AlBCs2H8O8 (space group P-4) by r²SCAN -> electronic dielectric permittivity εel (r2SCAN meta-GGA) 2.36
BrNaO2 (space group P2_1/c) by r²SCAN -> D_calc 3.31 g cm⁻³, energy relative to the most stable decomposition products 331 meV/atom, crystal binding energy relative to isolated atoms 2.61 eV per atom
ISb2Te (space group R-3m) by rev-vdW-DF2 -> heat of formation -0.16 eV per atom
PdRb4S (space group I4_1/amd) by r2SCAN+rVV10 -> electron DOS mass 1.44 m_e, minimum directional electron effective mass 0.51 m_e, heaviest principal electron mass 0.85 m_e, splitting between the lowest and next conduction bands at the conduction band minimum 0.80 eV, hole density-of-states effective mass 1.78 m_e, smallest principal effective mass of holes 0.99 m_e
PtSi3Sr (space group I4mm) by PBEsol -> Allen–Dynes logarithmic average frequency 21.7 meV, clean-limit London penetration depth 50 nm, superconducting coherence length in the clean limit 883 nm, λ × mean-squared phonon energy 337 meV²
B6CaCo6Ni6 (space group R-3m) by a learned potential, at 300 K with vibrations, on a structure that the potential relaxed and DFT didn't -> mean atomic volume at T = 300 K from a machine-learned force field with lattice vibrations 10.00 Å³ per atom
Au3Rb2Tl (space group Pmma) by r²SCAN -> total magnetic moment per atom 0.00 μB/atom
SrZrN2 (space group P63/mmc) by r2SCAN+rVV10 -> average volume per atom 14.4 Å³ per atom